Computed values

At the r²SCAN level, BaAuInAl₂ (I4mm) shows a volume per atom of 24.5 Å³/atom.